First-principles data

BaGe [Cmcm] | linear response in PBEsol | electron-phonon coupling constant λ: 0.23
Y<sub>2</sub>H<sub>3</sub> [P4<sub>2</sub>/mcm] | linear response in r²SCAN | electron-phonon coupling constant λ: 0.40
KTl<sub>2</sub> [Imma] | linear response in PBEsol | electron-phonon coupling constant λ: 0.97
ordered BaMg<sub>0.5</sub>Cd<sub>1.5</sub> [R-3m] | linear response in PBEsol | electron-phonon coupling constant λ: 1.11
Zr<sub>2</sub>MoAu [P4/mmm] | linear response in PBEsol | electron-phonon coupling constant λ: 0.56
NaCl-type LuBi | linear response in PBEsol | electron-phonon coupling constant λ: 0.13
La2C3 [C2/m] | linear response in PBEsol | electron-phonon coupling constant λ: 0.68 [lab value: La2C3 (I-43d): electron–phonon coupling constant 1.4 (specific heat)]
BaCd<sub>2</sub> [Imma] | linear response in PBEsol | electron-phonon coupling constant λ: 0.34
CaTi<sub>3</sub>N<sub>4</sub> [R-3m] | linear response in r²SCAN | electron-phonon coupling constant λ: 0.62
NaCl-type LuSe | linear response in PBEsol | electron-phonon coupling constant λ: 0.98
PbThSe [P4/nmm] | linear response in PBEsol | electron-phonon coupling constant λ: 0.22
Tc2OsC [P-6m2] | linear response in PBEsol | electron-phonon coupling constant λ: 0.38
NbBi<sub>4</sub> [P4/mcc] | linear response in PBEsol | electron-phonon coupling constant λ: 0.56
Ca3Ni4In4 [I-43m] | linear response in PBEsol | electron-phonon coupling constant λ: 0.24
Ti<sub>4</sub>In<sub>2</sub>CN [P-3m1] | linear response in PBEsol | electron-phonon coupling constant λ: 0.27
TcP [Pnma] | linear response in PBEsol | electron-phonon coupling constant λ: 0.54